Rh2Ga (space group Cmmm)
functional: PBE
computed band gap: 0.00 eV